DFT results

Compound & Case & Theory & Remark & Result \\
\hline
the reaction cyclo[C(CHCH2)CHCHCHCH]* → cyclo[C(CHCH)CHCHCHCH]* + H* on Ru(10-11) & - & harmonic transition-state theory on r2SCAN+rVV10//rev-vdW-DF2 & the same calculation in rev-vdW-DF2 missed its lab check on barriers & log10 of the rate constant of the forward reaction in s⁻¹ at 200 °C 9.7; log10 of the rate constant of the forward reaction in s⁻¹ at 300 °C 10.3; log10 of the rate constant of the forward reaction in s⁻¹ at 400 °C 10.8; base-10 logarithm of the per-site reverse rate constant in s⁻¹ at 300 °C and unit coverages 6.1 \\
the reaction CO2* → CO* + O* on Mo(110) precovered with 10.7 O per nm² & 1.12 nm² cell & harmonic transition-state theory on optB88-vdW//rev-vdW-DF2 & the same calculation in rev-vdW-DF2 missed its lab check on clean surfaces' barriers; the layer has a lower arrangement that the search missed & log10 of the rate constant of the forward reaction in s⁻¹ at 200 °C 11.7; log10 of the rate constant of the forward reaction in s⁻¹ at 300 °C 11.9; log10 of the rate constant of the forward reaction in s⁻¹ at 400 °C 12.1; base-10 logarithm of the per-site reverse rate constant in s⁻¹ at 300 °C and unit coverages -5.0 \\
ring scission of cyclo[CCCCHCHCH]* giving the open chain CCHCHCHCC* on Al-terminated RuAl(100) & - & harmonic transition-state theory on rev-vdW-DF2 & this method missed its lab check on barriers; only an estimate, as no saddle converged & log10 of the rate constant of the forward reaction in s⁻¹ at 200 °C -9.0; log10 of the rate constant of the forward reaction in s⁻¹ at 300 °C -5.2; log10 of the rate constant of the forward reaction in s⁻¹ at 400 °C -2.4; log10 of the reverse rate constant in s⁻¹ at 300 °C 6.1 \\
reaction NiH(tmeda)Cl* → Ni(tmeda)Cl* + H* on Al/Ni-terminated NiAl(110) & tmeda: tetramethylethylenediamine & harmonic transition-state theory on rev-vdW-DF2 & this method missed its lab check on barriers; further bonds break past the saddle & log10 of the rate constant of the forward reaction in s⁻¹ at 200 °C 8.5; log10 of the rate constant of the forward reaction in s⁻¹ at 300 °C 9.4; log10 of the rate constant of the forward reaction in s⁻¹ at 400 °C 10.0; base-10 logarithm of the per-site reverse rate constant in s⁻¹ at 300 °C and unit coverages 10.5 \\
reaction TiHBr$_3$* + H* → TiBr$_3$* + H$_2$* on Al-terminated Al$_3$Ti(110) & - & harmonic transition-state theory on rev-vdW-DF2 & this method missed its lab check on barriers; the saddle is only one stage's, and another may be higher; DFT didn't follow the whole path & lg(k$_f$/s⁻¹) at 200 °C, site-normalised, unit coverages 4.1; lg(k$_f$/s⁻¹) at 300 °C, site-normalised, unit coverages 5.8; lg(k$_f$/s⁻¹) at 400 °C, site-normalised, unit coverages 6.9 \\
the reaction CpH* → (Cp)* + H* on Rh(111) precovered with 7.9 CO per nm² & 1.01 nm² cell & harmonic transition-state theory on RPBE//rev-vdW-DF2 & the reactant is unbound in this method, so this means little & log10 of the rate constant of the forward reaction in s⁻¹ at 200 °C 10.9; log10 of the rate constant of the forward reaction in s⁻¹ at 300 °C 11.3; log10 of the rate constant of the forward reaction in s⁻¹ at 400 °C 11.6 \\
the reaction Al(CH3CH(CH2)CH3)3* + IrCl(CO)3* → Al(CH3CH(CH2)CH3)3Cl* + Ir(CO)3* on Al/Ir-terminated IrAl(110) & - & harmonic transition-state theory on rev-vdW-DF2 & this method missed its lab check on barriers; only an estimate, as no saddle converged & lg(k$_f$/s⁻¹) at 200 °C, site-normalised, unit coverages 9.8; lg(k$_f$/s⁻¹) at 300 °C, site-normalised, unit coverages 10.2; lg(k$_f$/s⁻¹) at 400 °C, site-normalised, unit coverages 10.6 \\
the reaction Al(N(CH3)2)* + H* → Al* + HN(CH3)2* on Al/Sc-terminated Al3Sc(111) & - & harmonic transition-state theory on r2SCAN+rVV10//rev-vdW-DF2 & the same calculation in rev-vdW-DF2 missed its lab check on barriers; the saddle is only one stage's, and another may be higher; a lower path, on which other bonds change too, may exist; DFT didn't follow the whole path & lg(k$_f$/s⁻¹) at 200 °C, site-normalised, unit coverages -3.9; lg(k$_f$/s⁻¹) at 300 °C, site-normalised, unit coverages -1.0; lg(k$_f$/s⁻¹) at 400 °C, site-normalised, unit coverages 1.0; base-10 logarithm of the per-site reverse rate constant in s⁻¹ at 300 °C and unit coverages 2.4 \\
reaction NbI$_5$* + SiI$_3$* → NbI$_4$* + SiI$_4$* on the Si-terminated NbSi$_2$(10-12) surface & - & harmonic transition-state theory on optB88-vdW//rev-vdW-DF2 & the same calculation in rev-vdW-DF2 missed its lab check on barriers; close to its periodic image, so may depend on the cell's size; further bonds break past the saddle & lg(k$_f$/s⁻¹) at 200 °C, site-normalised, unit coverages 7.2; lg(k$_f$/s⁻¹) at 300 °C, site-normalised, unit coverages 8.2; lg(k$_f$/s⁻¹) at 400 °C, site-normalised, unit coverages 8.9 \\
SiF$_2$(ads) → SiF(ads) + F(ads) on Si-terminated NiSi$_2$(111) & - & harmonic transition-state theory on optB88-vdW//rev-vdW-DF2 & the same calculation in rev-vdW-DF2 missed its lab check on barriers & log10 of the rate constant of the forward reaction in s⁻¹ at 200 °C 5.6; log10 of the rate constant of the forward reaction in s⁻¹ at 300 °C 6.8; log10 of the rate constant of the forward reaction in s⁻¹ at 400 °C 7.6; base-10 logarithm of the per-site reverse rate constant in s⁻¹ at 300 °C and unit coverages 6.3; log₁₀ of the surface reaction probability per collision from the gas phase at 300 °C 0.0 \\
CH$_2$CC(ads) → CHCC(ads) + H(ads) on the Co(0001) surface & - & harmonic transition-state theory on RPBE//rev-vdW-DF2 & - & log10 of the rate constant of the forward reaction in s⁻¹ at 200 °C 3.6; log10 of the rate constant of the forward reaction in s⁻¹ at 300 °C 5.2; log10 of the rate constant of the forward reaction in s⁻¹ at 400 °C 6.4; base-10 logarithm of the per-site reverse rate constant in s⁻¹ at 300 °C and unit coverages 7.2 \\
surface reaction IrF_ad → Ir_ad + F_ad on Si/Ir(111) (Si precoverage 16.5 atoms nm⁻²) & in-plane cell area 1.03 nm² & harmonic transition-state theory on RPBE//rev-vdW-DF2 & the surface itself rearranges; the layer rearranges into a lower form than its reference; the layer has a lower arrangement that the search missed; the barrier may be far too high, as the path may not begin at the reactant's lowest pose; counts from the reactant's rearranged layer; the top may be too high, as its layer is in a higher form than the reactant's; the layer is metastable & log10 of the rate constant of the forward reaction in s⁻¹ at 200 °C 8.2; log10 of the rate constant of the forward reaction in s⁻¹ at 300 °C 8.9; log10 of the rate constant of the forward reaction in s⁻¹ at 400 °C 9.5 \\
elementary step CH$_3$NH$_2$* → CH$_3$NH* + H* at the Hf/N-terminated (100) surface of HfN & - & harmonic transition-state theory on r2SCAN+rVV10//rev-vdW-DF2 & the same calculation in rev-vdW-DF2 missed its lab check on barriers; the program warned about an electronic state; the barrier may be too low, as DFT didn't follow the whole path & log10 of the rate constant of the forward reaction in s⁻¹ at 200 °C 3.4; log10 of the rate constant of the forward reaction in s⁻¹ at 300 °C 5.1; log10 of the rate constant of the forward reaction in s⁻¹ at 400 °C 6.2; base-10 logarithm of the per-site reverse rate constant in s⁻¹ at 300 °C and unit coverages -1.5; log₁₀ of the surface reaction probability per collision from the gas phase at 300 °C -0.4 \\
dissociation of adsorbed SiN into adsorbed N and adsorbed Si on the Si-terminated Mo$_3$Si(110) surface & - & harmonic transition-state theory on RPBE//rev-vdW-DF2 & - & log10 of the rate constant of the forward reaction in s⁻¹ at 200 °C 4.6; log10 of the rate constant of the forward reaction in s⁻¹ at 300 °C 6.0; log10 of the rate constant of the forward reaction in s⁻¹ at 400 °C 7.0; base-10 logarithm of the per-site reverse rate constant in s⁻¹ at 300 °C and unit coverages 8.3 \\
splitting of W(CH$_3$)$_6$* into co-products W(CH$_3$)$_5$* and CH$_3$* on the (110) face of tungsten & - & harmonic transition-state theory on optB88-vdW//rev-vdW-DF2 & the same calculation in rev-vdW-DF2 missed its lab check on barriers & log10 of the rate constant of the forward reaction in s⁻¹ at 200 °C 11.2; log10 of the rate constant of the forward reaction in s⁻¹ at 300 °C 11.4; log10 of the rate constant of the forward reaction in s⁻¹ at 400 °C 11.4; base-10 logarithm of the per-site reverse rate constant in s⁻¹ at 300 °C and unit coverages -20.2; log₁₀ of the surface reaction probability per collision from the gas phase at 300 °C 0.0 \\
N(CH$_3$)$_3$(ads) → CH$_3$N(CH$_2$)CH$_3$(ads) + H(ads) on the Cu(111) surface & - & harmonic transition-state theory on r2SCAN+rVV10//rev-vdW-DF2 & the same calculation in rev-vdW-DF2 missed its lab check on barriers & log10 of the rate constant of the forward reaction in s⁻¹ at 200 °C 2.1; log10 of the rate constant of the forward reaction in s⁻¹ at 300 °C 4.1; log10 of the rate constant of the forward reaction in s⁻¹ at 400 °C 5.5; base-10 logarithm of the per-site reverse rate constant in s⁻¹ at 300 °C and unit coverages 8.8; log₁₀ of the surface reaction probability per collision from the gas phase at 300 °C -3.8 \\
elementary step CH$_2$CHCCH* → CH$_2$CHCC* + H* at the Al/Co-terminated (110) surface of CoAl & - & harmonic transition-state theory on r2SCAN+rVV10//rev-vdW-DF2 & the same calculation in rev-vdW-DF2 missed its lab check on barriers; the slab's lower magnetic state isn't used & log10 of the rate constant of the forward reaction in s⁻¹ at 200 °C 3.9; log10 of the rate constant of the forward reaction in s⁻¹ at 300 °C 5.7; log10 of the rate constant of the forward reaction in s⁻¹ at 400 °C 6.9; base-10 logarithm of the per-site reverse rate constant in s⁻¹ at 300 °C and unit coverages 4.4; log₁₀ of the surface reaction probability per collision from the gas phase at 300 °C 0.0 \\
reaction C$_2$H$_6$* → C$_2$H$_5$* + H* on Ru/Si-terminated CsCl-type RuSi(110) & - & harmonic transition-state theory on RPBE//rev-vdW-DF2 & the reactant is unbound in this method, so this means little & log10 of the rate constant of the forward reaction in s⁻¹ at 200 °C -0.8; log10 of the rate constant of the forward reaction in s⁻¹ at 300 °C 1.3; log10 of the rate constant of the forward reaction in s⁻¹ at 400 °C 2.9 \\
surface step TiBr$_4$* + H* → TiBr$_3$* + HBr* on γ-TiAl(110) terminated by Al & - & harmonic transition-state theory on optB88-vdW//rev-vdW-DF2 & the same calculation in rev-vdW-DF2 missed its lab check on barriers; only an estimate, as no saddle converged & lg(k$_f$/s⁻¹) at 200 °C, site-normalised, unit coverages -7.4; lg(k$_f$/s⁻¹) at 300 °C, site-normalised, unit coverages -3.5; lg(k$_f$/s⁻¹) at 400 °C, site-normalised, unit coverages -0.8; base-10 logarithm of the per-site reverse rate constant in s⁻¹ at 300 °C and unit coverages 12.1 \\
the reaction Mo(NH)(CO)2* → MoN(CO)2* + H* on Mo/N-terminated β-Mo2N(001) & - & harmonic transition-state theory on r2SCAN+rVV10//rev-vdW-DF2 & the same calculation in rev-vdW-DF2 missed its lab check on barriers & log10 of the rate constant of the forward reaction in s⁻¹ at 200 °C 4.1; log10 of the rate constant of the forward reaction in s⁻¹ at 300 °C 5.7; log10 of the rate constant of the forward reaction in s⁻¹ at 400 °C 6.8; base-10 logarithm of the per-site reverse rate constant in s⁻¹ at 300 °C and unit coverages 4.7 \\
elementary step CoF$_2$* → CoF* + F* at the Co/Si-terminated (100) surface of CoSi & - & harmonic transition-state theory on RPBE//rev-vdW-DF2 & no saddle, as the path falls straight to the products & log10 of the rate constant of the forward reaction in s⁻¹ at 200 °C 13.0; log10 of the rate constant of the forward reaction in s⁻¹ at 300 °C 13.1; log10 of the rate constant of the forward reaction in s⁻¹ at 400 °C 13.1; base-10 logarithm of the per-site reverse rate constant in s⁻¹ at 300 °C and unit coverages 7.9 \\
the reaction CO2* → CO* + O* on Si-terminated tetragonal WSi2(112) & - & harmonic transition-state theory on r2SCAN+rVV10//rev-vdW-DF2 & the same calculation in rev-vdW-DF2 missed its lab check on barriers & log10 of the rate constant of the forward reaction in s⁻¹ at 200 °C 6.5; log10 of the rate constant of the forward reaction in s⁻¹ at 300 °C 7.8; log10 of the rate constant of the forward reaction in s⁻¹ at 400 °C 8.8; log₁₀ of the surface reaction probability per collision from the gas phase at 300 °C -0.1 \\
reaction cyclo[C(CH2CH3)(Si)CHCHCHCH]* → (EtCp)* + Si* on Ni/Si-terminated NiSi(111) & - & harmonic transition-state theory on r2SCAN+rVV10//rev-vdW-DF2 & the same calculation in rev-vdW-DF2 missed its lab check on barriers & log10 of the rate constant of the forward reaction in s⁻¹ at 200 °C 9.8; log10 of the rate constant of the forward reaction in s⁻¹ at 300 °C 10.5; log10 of the rate constant of the forward reaction in s⁻¹ at 400 °C 11.0; base-10 logarithm of the per-site reverse rate constant in s⁻¹ at 300 °C and unit coverages 2.4 \\
the reaction CCCCC* → CCCC* + C* on Al-terminated Al3Ta(110) & - & harmonic transition-state theory on r2SCAN+rVV10//rev-vdW-DF2 & the same calculation in rev-vdW-DF2 missed its lab check on barriers & log10 of the rate constant of the forward reaction in s⁻¹ at 200 °C -3.6; log10 of the rate constant of the forward reaction in s⁻¹ at 300 °C -0.8; log10 of the rate constant of the forward reaction in s⁻¹ at 400 °C 1.2; base-10 logarithm of the per-site reverse rate constant in s⁻¹ at 300 °C and unit coverages 8.3 \\
the reaction SiHF3* → SiF3* + H* on Si/Ti-terminated C54-TiSi2(131) (axes a < b < c) & - & harmonic transition-state theory on optB88-vdW//rev-vdW-DF2 & the same calculation in rev-vdW-DF2 missed its lab check on barriers; no saddle, as the path falls straight to the products & log10 of the rate constant of the forward reaction in s⁻¹ at 200 °C 11.2; log10 of the rate constant of the forward reaction in s⁻¹ at 300 °C 11.4; log10 of the rate constant of the forward reaction in s⁻¹ at 400 °C 11.5; base-10 logarithm of the per-site reverse rate constant in s⁻¹ at 300 °C and unit coverages 10.5; log₁₀ of the surface reaction probability per collision from the gas phase at 300 °C 0.0 \\
reaction H2* → 2 H* on Si-terminated tetragonal MoSi2(112) precovered with 12.1 Si per nm² & in-plane cell area 1.24 nm² & harmonic transition-state theory on RPBE//rev-vdW-DF2 & the surface itself rearranges; the layer rearranges into a lower form than its reference & log10 of the rate constant of the forward reaction in s⁻¹ at 200 °C 1.8; log10 of the rate constant of the forward reaction in s⁻¹ at 300 °C 3.2; log10 of the rate constant of the forward reaction in s⁻¹ at 400 °C 4.1; base-10 logarithm of the per-site reverse rate constant in s⁻¹ at 300 °C and unit coverages -2.2; log₁₀ of the surface reaction probability per collision from the gas phase at 300 °C -9.1 \\
reaction Ta(NH2)(Cp)* → Ta(Cp)* + NH2* on N-terminated ε-TaN(10-11) & - & harmonic transition-state theory on rev-vdW-DF2 & this method missed its lab check on barriers & log10 of the rate constant of the forward reaction in s⁻¹ at 200 °C 7.4; log10 of the rate constant of the forward reaction in s⁻¹ at 300 °C 8.5; log10 of the rate constant of the forward reaction in s⁻¹ at 400 °C 9.2; base-10 logarithm of the per-site reverse rate constant in s⁻¹ at 300 °C and unit coverages 5.1 \\
CH$_3$C(CH$_3$)N(ads) → CH$_3$C(CH$_2$)N(ads) + H(ads) on Si-terminated TaSi$_2$(10-12) & - & harmonic transition-state theory on RPBE//rev-vdW-DF2 & - & log10 of the rate constant of the forward reaction in s⁻¹ at 200 °C -2.2; log10 of the rate constant of the forward reaction in s⁻¹ at 300 °C 0.3; log10 of the rate constant of the forward reaction in s⁻¹ at 400 °C 2.0 \\
dissociation of adsorbed AlH(CH$_3$)Cl into Al(CH$_3$)Cl* and H* on Al-terminated θ-CuAl$_2$(001) & - & harmonic transition-state theory on r2SCAN+rVV10//rev-vdW-DF2 & the same calculation in rev-vdW-DF2 missed its lab check on barriers & log10 of the rate constant of the forward reaction in s⁻¹ at 200 °C 6.0; log10 of the rate constant of the forward reaction in s⁻¹ at 300 °C 7.3; log10 of the rate constant of the forward reaction in s⁻¹ at 400 °C 8.2; base-10 logarithm of the per-site reverse rate constant in s⁻¹ at 300 °C and unit coverages 10.2; log₁₀ of the surface reaction probability per collision from the gas phase at 300 °C 0.0 \\
the reaction SiCl3I* → SiCl3* + I* on Ni-terminated δ-Ni2Si(100) (axes b < a < c) & - & harmonic transition-state theory on rev-vdW-DF2 & this method missed its lab check on barriers & log10 of the rate constant of the forward reaction in s⁻¹ at 200 °C 9.0; log10 of the rate constant of the forward reaction in s⁻¹ at 300 °C 9.7; log10 of the rate constant of the forward reaction in s⁻¹ at 400 °C 10.2; base-10 logarithm of the per-site reverse rate constant in s⁻¹ at 300 °C and unit coverages -4.9; log₁₀ of the surface reaction probability per collision from the gas phase at 300 °C 0.0 \\
elementary step SiH$_2$N(CH$_3$)$_2$* → SiHN(CH$_3$)$_2$* + H* on the Si-terminated (011) surface of IrSi (axes b < a < c) & - & harmonic transition-state theory on RPBE//rev-vdW-DF2 & - & log10 of the rate constant of the forward reaction in s⁻¹ at 200 °C 8.2; log10 of the rate constant of the forward reaction in s⁻¹ at 300 °C 9.1; log10 of the rate constant of the forward reaction in s⁻¹ at 400 °C 9.7; base-10 logarithm of the per-site reverse rate constant in s⁻¹ at 300 °C and unit coverages 7.2 \\
the reaction Ti(NH)Cl* → TiCl* + NH* on N/Ti-terminated TiN(100) & - & harmonic transition-state theory on r2SCAN+rVV10//rev-vdW-DF2 & the same calculation in rev-vdW-DF2 missed its lab check on barriers; the saddle has no imaginary mode on a rigid slab & log10 of the rate constant of the forward reaction in s⁻¹ at 200 °C -15.4; log10 of the rate constant of the forward reaction in s⁻¹ at 300 °C -10.5; log10 of the rate constant of the forward reaction in s⁻¹ at 400 °C -7.1; base-10 logarithm of the per-site reverse rate constant in s⁻¹ at 300 °C and unit coverages 9.7 \\